Relaxed structures from a DFT study of these cases:
- an N vacancy with added H near the interface of Si3N4 on the polar faces of GaN
- an N vacancy near the interface of Si3N4 on the polar faces of GaN

They can include metastable forms and reference structures, such as a clean host or a free molecule. Learned potentials proposed many of the starting structures, and made any amorphous part.

A periodic cell (Ga75H22N145Si50), relaxed in r2SCAN:
292
Lattice="11.4786 0 0 -0.4415 11.4701 0 -0.2932 -0.2245 23.9293" pbc="T T T"
H 7.248 10.296 0.014
N 10.165 1.232 0.446
N 0.04 6.625 0.548
N 9.188 4.401 0.687
N 1.689 0.431 0.835
N 6.999 1.965 0.797
N 3.848 2.714 0.83
N 0.77 3.563 0.834
N 6.14 4.981 0.76
N 2.169 8.856 0.824
N 10.541 9.633 0.778
N 4.315 11.09 0.77
N 3.061 5.775 0.864
N 8.306 7.354 0.927
N 5.267 8.078 0.885
N 7.42 10.402 1.003
Ga 8.743 2.499 1.247
Ga 10.138 7.836 1.341
Ga 9.234 10.97 1.307
Ga 6.535 0.272 1.44
Ga 3.378 0.901 1.438
Ga 0.406 1.678 1.355
Ga 5.696 3.172 1.399
Ga 10.956 4.871 1.414
Ga 4.757 6.26 1.403
Ga 1.787 7.028 1.36
Ga 0.842 10.181 1.375
Ga 2.588 4.082 1.456
Ga 7.851 5.558 1.457
Ga 3.918 9.339 1.478
Ga 7 8.615 1.551
N 0.351 1.739 3.334
N 8.792 2.503 3.268
N 10.963 4.829 3.337
N 1.686 7.088 3.347
N 10.1 7.844 3.307
N 9.215 10.935 3.291
N 6.528 0.195 3.395
N 3.468 0.946 3.393
N 5.648 3.259 3.362
N 2.564 3.999 3.401
N 7.87 5.547 3.379
N 4.809 6.315 3.378
N 3.901 9.363 3.401
N 0.808 10.122 3.353
N 6.995 8.611 3.457
Ga 7.006 1.995 3.948
Ga 1.676 0.448 3.977
Ga 10.086 1.234 3.984
Ga 3.894 2.732 4.018
Ga 0.797 3.507 3.992
Ga 9.206 4.265 3.977
Ga 6.095 5.027 4.01
Ga 3.016 5.804 3.972
Ga -0.059 6.6 4.01
Ga 8.345 7.333 4.009
Ga 5.22 8.082 4.045
Ga 2.113 8.86 4.011
Ga 10.524 9.645 3.966
Ga 7.45 10.426 3.997
Ga 4.336 11.156 4.042
N 6.992 1.985 5.921
N 9.202 4.272 5.931
N 3 5.802 5.94
N 10.514 9.644 5.93
N 1.672 0.453 5.955
N 10.079 1.22 5.95
N 3.885 2.74 5.971
N 0.794 3.509 5.95
N 6.098 5.028 5.953
N -0.082 6.58 5.959
N 8.328 7.341 5.954
N 5.207 8.094 5.982
N 2.11 8.872 5.963
N 7.44 10.412 5.952
N 4.326 11.158 5.987
Ga 6.542 0.207 6.585
Ga 3.43 0.963 6.613
Ga 0.365 1.73 6.616
Ga 8.747 2.488 6.574
Ga 5.656 3.238 6.581
Ga 2.56 4.021 6.595
Ga 10.966 4.787 6.587
Ga 7.866 5.548 6.552
Ga 4.762 6.294 6.582
Ga 1.694 7.083 6.591
Ga 10.088 7.876 6.592
Ga 6.985 8.623 6.562
Ga 3.873 9.372 6.597
Ga 0.791 10.148 6.614
Ga 9.202 10.908 6.6
N 6.522 0.193 8.548
N 8.736 2.491 8.528
N 5.641 3.228 8.533
N 10.972 4.793 8.545
N 7.853 5.557 8.493
N 4.753 6.279 8.528
N 1.686 7.086 8.54
N 10.085 7.903 8.549
N 6.967 8.623 8.509
N 3.856 9.359 8.536
N 3.421 0.963 8.57
N 0.367 1.728 8.592
N 2.552 4.015 8.557
N 0.788 10.145 8.593
N 9.196 10.905 8.565
Ga 9.183 4.292 9.113
Ga 6.092 5.01 9.137
Ga -0.083 6.601 9.146
Ga 8.307 7.348 9.095
Ga 5.192 8.075 9.107
Ga 10.065 1.227 9.184
Ga 6.969 1.975 9.18
Ga 3.873 2.745 9.213
Ga 0.81 3.512 9.242
Ga 2.982 5.797 9.199
Ga 2.105 8.857 9.222
Ga 7.418 10.398 9.166
Ga 4.294 11.138 9.168
Ga 1.683 0.441 9.276
Ga 10.52 9.675 9.28
N 9.175 4.328 11.038
N 8.309 7.365 11.014
N 5.182 8.034 11.031
N 10.041 1.242 11.123
N 6.092 4.975 11.086
N 2.956 5.8 11.148
N -0.112 6.645 11.085
N 7.405 10.391 11.131
N 4.252 11.087 11.105
N 6.969 1.956 11.15
N 3.864 2.75 11.168
N 0.794 3.529 11.247
N 2.104 8.829 11.185
N 1.686 0.423 11.257
N 10.517 9.727 11.354
Ga 6.936 8.578 11.631
Ga 6.451 0.145 11.707
Ga 8.748 2.557 11.693
Ga 10.926 4.864 11.655
Ga 7.827 5.6 11.66
Ga 4.757 6.249 11.699
Ga 10.021 7.892 11.715
Ga 3.898 9.276 11.74
Ga 5.637 3.207 11.773
Ga 1.635 7.052 11.834
Ga 9.093 11.009 11.85
Ga 3.461 0.956 11.864
Ga 0.324 1.707 11.854
Ga 2.575 4.046 11.93
Ga 0.909 10.111 12.017
H 3.701 1.071 13.436
H 0.189 1.502 13.39
N 6.129 -0.022 13.544
N 8.957 2.937 13.548
N 6.855 8.259 13.475
N 10.737 5.247 13.598
N 8.032 5.721 13.557
N 4.954 6.099 13.594
N 9.857 7.842 13.736
N 3.994 8.684 13.739
N 2.926 4.256 13.8
N 1.337 7.145 13.765
N 9.062 -0.017 13.911
N 5.568 3.113 13.863
H -0.059 4.582 14.021
N 1.512 9.809 13.982
H 6.538 3.377 14.075
Si 9.111 4.561 14.078
H 10.03 8.789 14.088
H 4.209 9.62 14.118
Si 8.097 7.317 14.236
Si 5.416 7.618 14.198
H 0.421 2.675 14.444
Si 4.532 4.636 14.353
Si -0.241 6.811 14.357
Si 2.351 8.341 14.515
H 9.355 10.986 14.48
Si 5.635 1.299 14.592
Si 6.997 11.134 14.607
Si 8.854 1.699 14.709
N 0.521 3.43 15.128
N 7.285 1.341 15.276
Si 2.158 3.894 15.277
Si 0.919 10.623 15.295
N 1.514 0.833 15.514
N 9.18 4.343 15.747
N 10.706 10.614 15.777
N 4.701 0.421 15.899
N 10.1 1.832 15.918
N 3.367 2.723 15.85
N 5.736 7.644 15.887
N 6.742 10.089 15.899
N 4.698 4.825 16.077
N -0.431 6.861 16.068
Si 10.596 3.47 16.174
N 2.832 8.054 16.186
Si -0.098 0.809 16.323
Si 3.045 1.155 16.289
H 9.067 5.154 16.346
Si 7.336 8.429 16.331
N 1.932 5.258 16.4
Si 4.445 7.918 16.903
N 1.41 10.117 16.93
Si 5.379 10.788 16.898
H 6.436 2.053 17.036
Si 4.542 3.334 16.98
Si 9.764 7.847 17.017
Si 3.441 5.398 17.197
Si 0.477 5.781 17.169
Si -0.228 10.249 17.416
N 4.321 9.552 17.547
N 11.053 4.228 17.608
Si 2.582 9.173 17.627
N 5.713 2.345 17.699
H 6.833 6.056 17.849
N 2.648 1.348 17.938
N 6.918 0.087 18.149
N -0.086 0.375 18.052
N 9.409 6.522 18.102
N 4.082 6.692 18.099
N 7.128 8.708 18.121
N 3.504 4.004 18.192
N 10.58 8.952 18.151
H 2.189 0.582 18.402
N 0.643 6.722 18.619
H 8.728 2.149 18.718
Si 7.958 6.02 18.802
Si 7.44 10.308 18.849
Si 2.685 2.736 18.938
Si 5.968 1.249 19.12
N 9.65 2.216 19.14
Si 10.067 3.899 19.059
N 8.37 4.441 19.315
Si 10.379 0.703 19.449
Si 10.582 6.544 19.383
N 2.122 8.862 19.36
N 9.026 10.672 19.535
Si 6.529 8.109 19.697
Si 4.299 6.273 19.824
Si 10.198 9.332 19.783
N 5.012 -0.059 19.936
N 1.298 3.028 19.952
Si 1.636 7.263 19.959
N 3.805 2.319 20.144
N 10.931 4.99 20.081
N 5.452 4.898 20.161
N 6.423 2.471 20.338
N 2.598 5.855 20.285
N 7.518 6.854 20.271
N 4.92 7.918 20.271
N 6.675 9.741 20.292
Si 7.131 4.046 20.418
N 9.933 7.781 20.376
N 2.176 0.318 20.502
Si 1.132 4.656 20.606
Si 1.758 10.065 20.632
Si 4.92 3.364 20.748
Si 3.811 0.75 20.784
Si 4.82 9.732 20.791
N 0.024 9.887 20.799
Si 1.159 1.6 21.048
N 11.016 0.947 21.149
H -0.307 10.718 21.299
Si 8.708 7.37 21.49
N 0.747 7.353 21.589
H 0.236 8.237 21.579
N 3.183 9.875 21.687
Si 7.291 10.096 21.898
N 8.387 0.29 22.138
N 7.382 4.292 22.165
N 0.786 4.821 22.32
N 8.226 8.753 22.335
N 4.547 3.634 22.41
N 9.558 6.02 22.38
N 5.569 10.157 22.389
H 7.583 0.823 22.489
N 4.109 0.94 22.465
Si 9.82 1.264 22.501
N 1.699 2.301 22.534
N 10.134 3.033 22.526
H 5.523 6.121 22.56
Si -0.147 6.23 22.65
Si 8.982 4.392 22.837
Si 5.809 4.721 22.935
Si 4.088 10.83 22.949
Si 3.451 2.407 23.034
Si 0.397 3.346 23.039
H 1.931 8.624 23.731
H 10.171 9.389 23.686
H 7.958 7.282 23.845
H 5.014 7.905 23.794

A periodic cell (Ga75H22N145Si50), relaxed in r2SCAN:
292
Lattice="11.4786 0 0 -0.4415 11.4701 0 -0.2932 -0.2245 23.9293" pbc="T T T"
H 7.254 10.296 0.011
N 10.171 1.235 0.445
N 0.047 6.627 0.545
N 9.194 4.403 0.685
N 1.694 0.433 0.83
N 7.004 1.966 0.794
N 3.856 2.715 0.827
N 0.778 3.564 0.832
N 6.147 4.982 0.758
N 2.174 8.857 0.824
N 10.545 9.634 0.778
N 4.322 11.09 0.766
N 3.067 5.775 0.861
N 8.311 7.355 0.925
N 5.272 8.078 0.885
N 7.425 10.403 1.001
Ga 8.748 2.5 1.249
Ga 10.143 7.838 1.342
Ga 9.238 10.971 1.31
Ga 6.541 0.274 1.442
Ga 3.383 0.901 1.437
Ga 0.412 1.679 1.357
Ga 5.703 3.173 1.402
Ga 10.962 4.872 1.415
Ga 4.761 6.26 1.406
Ga 1.793 7.028 1.363
Ga 0.846 10.183 1.377
Ga 2.596 4.083 1.458
Ga 7.857 5.56 1.459
Ga 3.923 9.34 1.479
Ga 7.005 8.616 1.552
N 0.353 1.74 3.333
N 8.794 2.504 3.268
N 10.965 4.83 3.336
N 1.688 7.088 3.347
N 10.102 7.845 3.306
N 9.216 10.937 3.292
N 6.53 0.195 3.395
N 3.469 0.947 3.392
N 5.65 3.259 3.362
N 2.566 4 3.401
N 7.872 5.548 3.379
N 4.81 6.315 3.378
N 3.903 9.364 3.4
N 0.81 10.123 3.352
N 6.997 8.611 3.457
Ga 1.677 0.449 3.981
Ga 10.087 1.235 3.987
Ga 7.008 1.995 3.953
Ga 3.895 2.732 4.02
Ga 0.798 3.508 3.995
Ga 9.208 4.266 3.98
Ga 6.096 5.028 4.014
Ga 3.017 5.805 3.977
Ga -0.058 6.6 4.012
Ga 8.346 7.334 4.011
Ga 5.221 8.083 4.048
Ga 2.114 8.861 4.013
Ga 10.525 9.645 3.968
Ga 7.452 10.426 4
Ga 4.338 11.157 4.044
N 6.991 1.985 5.924
N 9.2 4.272 5.932
N 2.997 5.803 5.943
N 10.511 9.644 5.929
N 1.669 0.454 5.956
N 10.077 1.221 5.952
N 3.882 2.74 5.972
N 0.79 3.509 5.952
N 6.096 5.029 5.955
N -0.086 6.58 5.959
N 8.325 7.341 5.953
N 5.205 8.093 5.983
N 2.107 8.872 5.963
N 7.438 10.411 5.953
N 4.324 11.158 5.988
Ga 6.54 0.206 6.587
Ga 3.426 0.963 6.615
Ga 0.362 1.73 6.622
Ga 8.746 2.489 6.581
Ga 5.654 3.238 6.584
Ga 2.556 4.021 6.598
Ga 10.961 4.789 6.594
Ga 7.865 5.548 6.557
Ga 4.76 6.294 6.587
Ga 1.688 7.083 6.595
Ga 10.085 7.875 6.597
Ga 6.984 8.621 6.567
Ga 3.87 9.371 6.599
Ga 0.788 10.149 6.618
Ga 9.201 10.908 6.604
N 6.518 0.191 8.548
N 8.732 2.492 8.533
N 5.636 3.227 8.535
N 10.961 4.794 8.55
N 7.848 5.556 8.495
N 4.746 6.278 8.533
N 1.674 7.087 8.541
N 10.077 7.902 8.546
N 6.963 8.62 8.512
N 3.85 9.357 8.538
N 3.414 0.963 8.571
N 0.361 1.728 8.597
N 2.543 4.015 8.559
N 0.781 10.146 8.593
N 9.193 10.905 8.566
Ga 9.175 4.294 9.13
Ga 6.09 5.01 9.139
Ga 8.305 7.345 9.11
Ga 5.187 8.075 9.108
Ga 10.058 1.224 9.193
Ga 6.966 1.974 9.18
Ga 3.864 2.745 9.211
Ga 0.797 3.515 9.248
Ga 2.969 5.798 9.198
Ga -0.097 6.605 9.162
Ga 2.095 8.857 9.224
Ga 7.418 10.396 9.165
Ga 4.288 11.138 9.164
Ga 1.675 0.44 9.283
Ga 10.513 9.668 9.293
N 8.296 7.36 11.022
N 5.171 8.033 11.038
N 10.03 1.239 11.133
N 9.157 4.33 11.055
N 6.084 4.971 11.087
N 2.938 5.802 11.148
N -0.131 6.651 11.089
N 7.403 10.389 11.128
N 4.244 11.088 11.102
N 6.962 1.951 11.151
N 3.853 2.75 11.168
N 2.093 8.831 11.187
N 1.678 0.425 11.266
N 0.777 3.532 11.251
N 10.513 9.724 11.337
Ga 6.935 8.579 11.624
Ga 6.449 0.139 11.696
Ga 8.741 2.557 11.707
Ga 10.909 4.877 11.678
Ga 7.813 5.605 11.695
Ga 4.74 6.236 11.676
Ga 3.882 9.279 11.726
Ga 5.63 3.201 11.761
Ga 1.609 7.054 11.843
Ga 10 7.899 11.799
Ga 3.454 0.955 11.863
Ga 0.313 1.71 11.858
Ga 2.557 4.045 11.92
Ga 9.099 10.992 11.857
Ga 0.885 10.106 12.021
H 3.735 1.074 13.436
H 0.175 1.516 13.396
N 6.123 -0.051 13.533
N 6.848 8.264 13.476
N 8.926 2.931 13.569
N 10.711 5.242 13.612
N 7.96 5.712 13.611
N 4.937 6.08 13.582
N 9.811 7.833 13.724
N 2.917 4.24 13.796
N 1.294 7.162 13.764
N 3.985 8.675 13.753
N 9.064 -0.039 13.914
N 5.57 3.096 13.859
H -0.08 4.595 14.031
N 1.528 9.834 13.986
H 6.542 3.366 14.06
Si 9.083 4.567 14.09
Si 5.405 7.612 14.115
H 4.2 9.62 14.113
Si 8.175 7.369 14.188
Si 4.525 4.604 14.332
Si -0.338 6.892 14.322
H 0.406 2.685 14.442
Si 2.313 8.343 14.51
H 9.356 10.928 14.456
Si 5.634 1.273 14.577
Si 6.995 11.096 14.584
Si 8.852 1.674 14.713
N 0.515 3.422 15.143
N 7.281 1.293 15.277
Si 2.148 3.889 15.272
Si 0.909 10.642 15.289
N 1.519 0.855 15.506
N 3.382 2.735 15.849
N 9.166 4.351 15.764
N 10.71 10.645 15.801
N 4.705 0.412 15.896
N 10.089 1.839 15.929
N 5.699 7.492 15.883
N 6.707 10.015 15.863
H 5.8 6.471 16.044
N 4.73 4.833 16.07
N -0.431 6.889 16.066
Si 10.583 3.479 16.175
N 2.801 8.063 16.194
Si -0.092 0.835 16.327
Si 3.051 1.16 16.279
H 9.086 5.178 16.346
Si 7.522 8.462 16.34
N 1.937 5.256 16.396
Si 4.389 7.92 16.915
N 1.422 10.161 16.933
Si 5.392 10.777 16.884
H 6.449 2.037 17.012
Si 4.564 3.33 16.976
Si 9.824 7.863 17.019
Si 3.433 5.382 17.199
Si 0.476 5.797 17.151
Si -0.215 10.285 17.424
N 4.331 9.54 17.523
N 11.057 4.241 17.604
Si 2.564 9.194 17.628
N 5.738 2.34 17.685
N 2.663 1.353 17.932
H 6.852 6.06 17.862
N 6.931 0.073 18.13
N -0.069 0.406 18.067
N 9.425 6.545 18.103
N 4.098 6.675 18.086
N 7.162 8.703 18.112
N 3.526 3.998 18.188
N 10.615 8.972 18.156
H 2.195 0.588 18.39
N 0.656 6.729 18.611
H 8.736 2.163 18.724
Si 7.984 6.033 18.807
Si 7.46 10.307 18.845
Si 2.698 2.734 18.935
Si 5.985 1.246 19.107
Si 10.081 3.908 19.054
N 9.655 2.229 19.151
N 8.385 4.453 19.312
Si 10.6 6.552 19.384
N 2.133 8.87 19.357
Si 10.39 0.717 19.455
N 9.041 10.68 19.533
Si 6.545 8.112 19.689
Si 4.314 6.271 19.824
Si 10.215 9.341 19.785
N 5.025 -0.059 19.922
N 1.312 3.033 19.949
Si 1.647 7.267 19.954
N 3.821 2.32 20.137
N 10.945 4.997 20.079
N 5.465 4.899 20.153
N 6.439 2.473 20.324
N 2.613 5.86 20.276
N 7.53 6.859 20.272
N 4.933 7.92 20.252
N 6.687 9.743 20.284
Si 7.147 4.05 20.413
N 9.947 7.79 20.375
N 2.19 0.323 20.499
Si 1.142 4.658 20.605
Si 1.769 10.072 20.633
Si 4.936 3.363 20.743
Si 3.826 0.752 20.778
Si 4.833 9.736 20.785
N 0.038 9.893 20.806
Si 1.171 1.604 21.048
N 11.028 0.952 21.152
H -0.293 10.724 21.306
Si 8.723 7.376 21.491
N 0.76 7.354 21.583
H 0.251 8.24 21.576
N 3.198 9.878 21.68
Si 7.304 10.102 21.893
N 8.397 0.295 22.133
N 7.393 4.293 22.16
N 0.799 4.823 22.317
N 8.238 8.76 22.331
N 4.561 3.633 22.404
N 9.569 6.024 22.375
N 5.581 10.161 22.38
H 7.593 0.826 22.488
N 4.124 0.942 22.458
Si 9.83 1.268 22.505
N 1.712 2.305 22.531
N 10.146 3.038 22.525
H 5.534 6.12 22.556
Si -0.136 6.232 22.65
Si 8.992 4.395 22.837
Si 5.821 4.721 22.936
Si 4.1 10.832 22.946
Si 3.463 2.408 23.032
Si 0.408 3.349 23.039
H 1.934 8.624 23.731
H 10.175 9.392 23.686
H 7.961 7.28 23.844
H 5.017 7.903 23.794

A periodic cell (Ga75H22N145Si50), relaxed in r2SCAN:
292
Lattice="11.4786 0 0 -0.4415 11.4701 0 -0.2932 -0.2245 23.9293" pbc="T T T"
H 7.226 10.3 0.026
N 10.173 1.234 0.448
N 0.053 6.627 0.55
N 9.195 4.401 0.69
N 1.694 0.434 0.827
N 7.004 1.966 0.79
N 3.855 2.718 0.832
N 0.778 3.565 0.835
N 6.146 4.981 0.76
N 2.175 8.859 0.825
N 10.547 9.634 0.779
N 4.316 11.097 0.782
N 3.067 5.777 0.856
N 8.312 7.354 0.929
N 5.272 8.08 0.886
N 7.422 10.405 1.011
Ga 8.746 2.499 1.255
Ga 10.145 7.838 1.345
Ga 9.239 10.97 1.313
Ga 3.377 0.907 1.448
Ga 0.414 1.679 1.361
Ga 5.703 3.172 1.406
Ga 10.964 4.872 1.419
Ga 4.761 6.261 1.408
Ga 1.798 7.031 1.368
Ga 0.848 10.185 1.38
Ga 6.539 0.279 1.454
Ga 2.596 4.087 1.462
Ga 7.856 5.558 1.462
Ga 3.922 9.341 1.485
Ga 7.004 8.614 1.558
N 0.354 1.74 3.333
N 8.794 2.503 3.267
N 10.967 4.83 3.337
N 1.69 7.089 3.347
N 10.104 7.845 3.305
N 9.217 10.937 3.29
N 6.53 0.198 3.4
N 3.468 0.95 3.397
N 5.651 3.259 3.362
N 2.568 4.002 3.401
N 7.873 5.547 3.378
N 4.811 6.316 3.377
N 3.905 9.365 3.402
N 0.811 10.125 3.352
N 6.998 8.612 3.459
Ga 1.677 0.449 3.986
Ga 10.089 1.235 3.988
Ga 7.009 1.997 3.959
Ga 3.896 2.734 4.024
Ga 0.801 3.508 3.997
Ga 9.21 4.266 3.981
Ga 6.098 5.028 4.014
Ga 3.019 5.806 3.98
Ga -0.055 6.6 4.013
Ga 8.348 7.334 4.012
Ga 5.222 8.083 4.05
Ga 2.115 8.862 4.015
Ga 10.528 9.646 3.969
Ga 7.452 10.427 4.002
Ga 4.337 11.159 4.048
N 10.08 1.222 5.949
N 6.994 1.987 5.924
N 9.203 4.271 5.928
N 2.999 5.803 5.94
N 8.329 7.341 5.949
N 10.515 9.645 5.925
N 1.672 0.455 5.956
N 3.884 2.742 5.972
N 0.794 3.509 5.95
N 6.098 5.028 5.951
N -0.082 6.58 5.955
N 5.207 8.094 5.981
N 2.109 8.873 5.96
N 7.44 10.414 5.951
N 4.326 11.161 5.987
Ga 6.542 0.208 6.588
Ga 3.429 0.964 6.618
Ga 0.365 1.731 6.623
Ga 8.749 2.489 6.581
Ga 5.656 3.239 6.586
Ga 2.559 4.022 6.6
Ga 10.965 4.789 6.592
Ga 7.868 5.547 6.554
Ga 4.762 6.293 6.584
Ga 1.692 7.084 6.594
Ga 10.089 7.876 6.593
Ga 6.987 8.622 6.563
Ga 3.871 9.373 6.597
Ga 0.79 10.149 6.619
Ga 9.204 10.909 6.602
N 6.52 0.194 8.545
N 8.735 2.491 8.53
N 5.639 3.228 8.533
N 10.967 4.793 8.543
N 7.852 5.555 8.487
N 4.749 6.276 8.523
N 1.681 7.087 8.536
N 10.084 7.904 8.538
N 6.966 8.622 8.502
N 3.852 9.36 8.53
N 3.419 0.964 8.572
N 0.366 1.729 8.594
N 2.547 4.015 8.558
N 0.786 10.148 8.589
N 9.197 10.906 8.558
Ga 9.18 4.294 9.123
Ga 6.093 5.012 9.136
Ga 8.31 7.346 9.097
Ga 5.188 8.075 9.096
Ga 10.063 1.225 9.19
Ga 6.969 1.976 9.181
Ga 3.869 2.747 9.214
Ga 0.802 3.516 9.248
Ga 2.975 5.799 9.199
Ga -0.091 6.604 9.154
Ga 2.1 8.857 9.222
Ga 7.421 10.399 9.158
Ga 4.292 11.137 9.166
Ga 1.68 0.441 9.282
Ga 10.518 9.67 9.286
N 9.166 4.328 11.044
N 8.304 7.362 11.003
N 5.169 8.031 11.013
N 10.037 1.239 11.127
N 6.965 1.955 11.149
N 6.088 4.975 11.08
N 2.944 5.801 11.145
N -0.123 6.647 11.078
N 7.408 10.394 11.115
N 4.25 11.084 11.103
N 3.86 2.751 11.169
N 0.784 3.532 11.248
N 2.097 8.83 11.181
N 1.686 0.426 11.263
N 10.519 9.729 11.324
Ga 6.93 8.579 11.594
Ga 6.455 0.139 11.693
Ga 8.747 2.556 11.699
Ga 10.914 4.876 11.673
Ga 7.821 5.606 11.676
Ga 4.747 6.245 11.681
Ga 3.89 9.27 11.73
Ga 5.635 3.209 11.764
Ga 1.613 7.052 11.836
Ga 10.011 7.9 11.775
Ga 9.102 10.992 11.848
Ga 3.462 0.955 11.861
Ga 0.32 1.711 11.855
Ga 2.563 4.048 11.924
Ga 0.891 10.106 12.013
H 3.747 1.081 13.435
H 0.187 1.513 13.394
N 6.847 8.265 13.43
N 6.138 -0.034 13.533
N 8.946 2.932 13.557
N 10.721 5.241 13.608
N 7.98 5.714 13.582
N 4.942 6.085 13.575
N 9.828 7.839 13.693
N 3.993 8.662 13.725
N 2.917 4.249 13.798
N 1.295 7.158 13.76
N 9.072 -0.023 13.906
N 5.57 3.108 13.863
H -0.069 4.595 14.027
N 1.537 9.829 13.976
H 6.538 3.385 14.07
Si 9.092 4.569 14.076
Si 8.185 7.381 14.127
H 4.205 9.599 14.102
Si 5.436 7.598 14.156
Si 4.524 4.63 14.341
Si -0.339 6.894 14.313
H 0.412 2.676 14.446
H 9.359 10.937 14.446
Si 2.333 8.336 14.481
Si 5.643 1.297 14.561
Si 7.012 11.121 14.586
Si 8.86 1.687 14.709
N 0.518 3.414 15.147
N 7.284 1.32 15.276
Si 2.147 3.897 15.272
Si 0.913 10.612 15.29
N 1.516 0.824 15.516
N 9.165 4.335 15.75
N 10.712 10.617 15.798
N 4.705 0.426 15.883
N 10.094 1.826 15.934
N 3.36 2.726 15.852
N 5.766 7.617 15.855
N 6.769 10.077 15.895
N 4.684 4.83 16.071
N 11.008 6.882 16.064
Si 10.584 3.471 16.172
N 2.833 8.049 16.162
Si 7.412 8.382 16.175
Si -0.095 0.807 16.325
Si 3.041 1.156 16.278
H 9.058 5.152 16.34
N 1.918 5.265 16.399
Si 4.438 7.877 16.827
Si 5.386 10.817 16.839
N 1.424 10.103 16.935
H 6.433 2.058 17.029
Si 4.538 3.339 16.969
Si 9.753 7.825 17.017
Si 0.457 5.801 17.147
Si 3.425 5.395 17.192
Si -0.217 10.246 17.416
N 4.373 9.524 17.506
N 11.041 4.242 17.604
Si 2.6 9.153 17.616
N 5.709 2.348 17.694
N 2.66 1.339 17.935
H 6.823 6.066 17.885
H 6.021 8.997 18.002
N -0.069 0.372 18.067
N 9.395 6.532 18.135
N 4.08 6.698 18.084
N 10.555 8.957 18.142
N 6.909 0.088 18.154
N 3.503 4.005 18.192
N 7.017 8.722 18.155
H 2.185 0.575 18.389
N 0.637 6.734 18.612
H 8.767 2.142 18.666
Si 7.956 6.002 18.822
Si 2.692 2.728 18.93
Si 7.447 10.372 18.909
Si 5.948 1.261 19.116
N 9.661 2.216 19.146
Si 10.078 3.9 19.055
N 8.375 4.428 19.324
Si 10.59 6.543 19.394
N 2.151 8.859 19.36
Si 10.402 0.711 19.452
N 9.034 10.675 19.547
Si 4.299 6.259 19.808
Si 10.214 9.329 19.781
N 5.012 -0.072 19.939
Si 6.544 8.084 19.854
N 1.313 3.024 19.955
Si 1.642 7.261 19.95
N 3.831 2.309 20.122
N 10.941 4.988 20.084
N 5.462 4.898 20.154
N 6.426 2.462 20.344
N 2.602 5.851 20.271
N 7.554 6.838 20.313
N 4.921 7.91 20.302
N 6.691 9.748 20.331
Si 7.147 4.023 20.429
N 9.947 7.787 20.39
N 2.185 0.319 20.507
Si 1.141 4.652 20.605
Si 1.771 10.066 20.627
Si 4.925 3.367 20.745
Si 3.817 0.75 20.788
Si 4.808 9.748 20.818
N 0.038 9.891 20.786
Si 1.168 1.6 21.053
N 11.024 0.945 21.156
H -0.293 10.725 21.283
Si 8.748 7.37 21.525
N 0.762 7.351 21.587
H 0.254 8.236 21.583
N 3.185 9.878 21.699
Si 7.298 10.11 21.941
N 8.392 0.297 22.152
N 7.393 4.286 22.169
N 0.803 4.819 22.319
N 8.226 8.751 22.347
N 4.549 3.638 22.405
N 9.58 6.017 22.39
N 5.567 10.163 22.408
H 7.592 0.835 22.508
N 4.117 0.946 22.466
Si 9.832 1.267 22.516
N 1.709 2.302 22.535
N 10.146 3.035 22.527
H 5.538 6.118 22.557
Si -0.123 6.228 22.661
Si 8.993 4.388 22.846
Si 5.817 4.719 22.94
Si 3.457 2.411 23.041
Si 0.409 3.348 23.043
Si 4.085 10.841 22.968
H 1.938 8.625 23.732
H 10.183 9.394 23.687
H 7.956 7.282 23.85
H 5.016 7.906 23.796
